## amorphous 1:1:2 indium-gallium-zinc oxide, Ga atom (with a share of the trapped electrons; neighbours O at 1.87, 1.88 and 1.89 Å; nearest metal Ga at 2.55 Å; 1.83 Å from the defect) at an O vacancy (charge 0; the missing O was bonded to 2 Ga and 1 Zn; nearest metals Ga at 1.5 Å, Ga at 1.8 Å, Ga at 3.2 Å, Zn at 3.3 Å and Zn at 3.4 Å)
LAK on r2SCAN geometries results
remark: such values missed their lab check; a learned potential made the glass; includes a lasting rearrangement of the glass
quadrupole coupling C_Q of ⁷¹Ga: 12.8 MHz
field-gradient asymmetry η: 0.43

## amorphous 2:1:1 indium-gallium-zinc oxide, Ga atom (bonded to 4 O; 3.88 Å from the defect) at interstitial H (charge +1; as a hydroxyl; nearest metals Zn at 2.3 Å, Zn at 2.3 Å, In at 2.6 Å, Ga at 2.8 Å and In at 3.0 Å)
HSE06 on r2SCAN geometries results
remark: such values missed their lab check; a learned potential made the glass
quadrupole coupling C_Q of ⁷¹Ga: 23.9 MHz

## amorphous InGaZnO$_4$ cooled from the melt at 3 K/ps, Ga atom (with a share of the trapped electrons; neighbours O at 1.90, 1.91 and 1.95 Å; nearest metal In at 2.73 Å; 2.55 Å from the defect) at an O vacancy holding one H (charge -1; as H on metal; the missing O was bonded to 3 Ga; nearest metals Ga at 1.9 Å, Ga at 2.4 Å, Ga at 2.5 Å, Ga at 2.7 Å and Zn at 3.4 Å)
LAK on r2SCAN geometries results
remark: such values missed their lab check; a learned potential made the glass; it may ionize in a larger cell; metals trap two of the electrons, and in HSE06 such forms are almost never as stable as charge +1; the sign means little, as η is near 1
quadrupole coupling C_Q of ⁷¹Ga: -16.0 MHz
field-gradient asymmetry η: 0.99

## amorphous In-Ga-Zn oxide (In:Ga:Zn = 1:3:2), Ga atom (with a share of the trapped electrons; neighbours O at 1.85, 1.89 and 1.95 Å; nearest metal Ga at 2.54 Å; 2.38 Å from the defect) at interstitial H (charge -1; as a hydroxyl; nearest metals Ga at 2.4 Å, In at 2.7 Å, In at 2.8 Å, Ga at 3.1 Å and Zn at 3.4 Å)
HSE06 on r2SCAN geometries results
remark: such values missed their lab check; a learned potential made the glass; metals trap two of the electrons, and in HSE06 such forms are almost never as stable as charge +1
quadrupole coupling C_Q of ⁷¹Ga: -20.7 MHz
field-gradient asymmetry η: 0.53

## non-crystalline In-Ga oxide of metal composition In:Ga = 3:1, Ga atom (neighbours O at 1.82, 1.87, 2.06 and 2.34 Å; H at 1.55 Å; nearest metal Ga at 2.87 Å; 1.55 Å from the defect) at an O vacancy holding two H (charge 0; as two H on metals; the missing O was bonded to 1 In and 2 Ga; nearest metals Ga at 1.9 Å, Ga at 2.0 Å, In at 2.3 Å, In at 3.2 Å and Ga at 3.2 Å)
r²SCAN results
remark: such values missed their lab check; a learned potential made the glass; the sign means little, as η is near 1
quadrupole coupling C_Q of ⁷¹Ga: -34.0 MHz
field-gradient asymmetry η: 0.92

## Ga$_2$O$_3$ (amorphous), Ga atom (bonded to 4 O; 3.74 Å from the defect) at an O vacancy (charge 0; the missing O was bonded to 3 Ga; nearest metals Ga at 1.3 Å, Ga at 1.7 Å, Ga at 2.4 Å, Ga at 3.3 Å and Ga at 3.7 Å)
LAK on r2SCAN geometries results
remark: such values missed their lab check; a learned potential made the glass; the sign means little, as η is near 1
quadrupole coupling C_Q of ⁷¹Ga: -21.1 MHz

## amorphous In-Ga-Zn oxide (In:Ga:Zn = 1:4:1), Ga atom (neighbours O at 1.88, 1.95, 1.96 and 2.17 Å; H at 1.58 Å; nearest metal Ga at 3.06 Å; 1.58 Å from the defect) at an O vacancy holding one H (charge +1; as H on metal; the missing O was bonded to 1 In and 2 Ga; nearest metals Ga at 1.9 Å, In at 2.5 Å, Ga at 2.9 Å, Ga at 2.9 Å and Ga at 3.3 Å)
LAK on r2SCAN geometries results
remark: such values missed their lab check; a learned potential made the glass
quadrupole coupling C_Q of ⁷¹Ga: -20.3 MHz
field-gradient asymmetry η: 0.89

## amorphous In-Ga oxide (In:Ga = 1:2), Ga atom (bonded to 4 O; 2.41 Å from the defect) at an O vacancy holding two H (charge +2; as one H on metal and a hydroxyl; the missing O was bonded to 4 Ga; nearest metals Ga at 1.8 Å, Ga at 2.0 Å, Ga at 2.2 Å, Ga at 2.2 Å and Ga at 3.3 Å)
r²SCAN results
remark: such values missed their lab check; a learned potential made the glass
quadrupole coupling C_Q of ⁷¹Ga: 29.4 MHz
field-gradient asymmetry η: 0.72

## amorphous 2:2:1 indium-gallium-zinc oxide, Ga atom (bonded to 4 O at 1.81 to 1.92 Å), quenched sample no. 2, free of defects
r2SCAN with semicore states results
remark: such values missed their lab check; a learned potential made the glass
quadrupole coupling C_Q of ⁷¹Ga: 16.6 MHz

## amorphous In-Ga-Zn oxide (In:Ga:Zn = 1:2:1), Ga atom (bonded to 4 O; 3.08 Å from the defect) at an O vacancy holding one H (charge -1; as H on metal; the missing O was bonded to 1 In and 2 Ga; nearest metals In at 1.6 Å, Ga at 1.7 Å, Ga at 2.0 Å, Zn at 3.4 Å and In at 3.8 Å)
r²SCAN results
remark: such values missed their lab check; a learned potential made the glass; metals trap two of the electrons, and in HSE06 such forms are almost never as stable as charge +1
quadrupole coupling C_Q of ⁷¹Ga: -18.6 MHz
field-gradient asymmetry η: 0.73

## non-crystalline Ga-Zn oxide of metal composition Ga:Zn = 1:5, Ga atom (bonded to 4 O; 3.13 Å from the defect) at interstitial H (charge -1; as H on metal; nearest metals Ga at 1.6 Å, Zn at 2.0 Å, Zn at 2.8 Å, Zn at 2.9 Å and Zn at 3.1 Å)
HSE06 on r2SCAN geometries results
remark: such values missed their lab check; a learned potential made the glass; usually not the lowest form at this charge; includes a lasting rearrangement of the glass
quadrupole coupling C_Q of ⁷¹Ga: -20.0 MHz

## non-crystalline In-Ga oxide of metal composition In:Ga = 1:1, Ga atom (bonded to 4 O; 3.91 Å from the defect) at an O vacancy holding two H (charge +2; as one H on metal and a hydroxyl; the missing O was bonded to 1 In and 2 Ga; nearest metals Ga at 1.8 Å, Ga at 1.9 Å, In at 2.4 Å, Ga at 3.4 Å and In at 3.8 Å)
HSE06 on r2SCAN geometries results
remark: such values missed their lab check; a learned potential made the glass
quadrupole coupling C_Q of ⁷¹Ga: 25.8 MHz

## non-crystalline In-Ga oxide of metal composition In:Ga = 1:5, Ga atom (with a share of the trapped electrons; neighbours O at 1.89, 1.91 and 2.02 Å; nearest metal Ga at 2.43 Å; 3.52 Å from the defect) at interstitial H (charge -1; as a hydroxyl; nearest metals Ga at 2.5 Å, In at 2.6 Å, Ga at 2.7 Å, Ga at 3.0 Å and Ga at 3.1 Å)
r²SCAN results
remark: such values missed their lab check; a learned potential made the glass; metals trap two of the electrons, and in HSE06 such forms are almost never as stable as charge +1
quadrupole coupling C_Q of ⁷¹Ga: -32.6 MHz
field-gradient asymmetry η: 0.45

## amorphous 1:1:4 indium-gallium-zinc oxide, Ga atom (bonded to 4 O; 3.60 Å from the defect) at an O vacancy holding one H (charge +1; as H on metal; the missing O was bonded to 1 In and 3 Zn; nearest metals Zn at 1.7 Å, Zn at 1.9 Å, In at 2.2 Å, Zn at 2.5 Å and Ga at 3.6 Å)
r²SCAN results
remark: such values missed their lab check; a learned potential made the glass; the sign means little, as η is near 1
quadrupole coupling C_Q of ⁷¹Ga: 11.1 MHz
field-gradient asymmetry η: 0.98

## non-crystalline Ga-Zn oxide of metal composition Ga:Zn = 2:1, Ga atom (bonded to 4 O; 2.36 Å from the defect) at an O vacancy holding one H (charge -1; as H on metal; the missing O was bonded to 3 Ga; nearest metals Ga at 1.8 Å, Ga at 2.4 Å, Ga at 2.5 Å, Ga at 2.6 Å and Zn at 3.0 Å)
LAK on r2SCAN geometries results
remark: such values missed their lab check; a learned potential made the glass; metals trap two of the electrons, and in HSE06 such forms are almost never as stable as charge +1
quadrupole coupling C_Q of ⁷¹Ga: 27.7 MHz

## amorphous 2:3:1 indium-gallium-zinc oxide, Ga atom (bonded to 5 O at 1.88 to 2.11 Å), quenched sample no. 1, free of defects
r2SCAN with semicore states results
remark: such values missed their lab check; a learned potential made the glass
quadrupole coupling C_Q of ⁷¹Ga: -9.7 MHz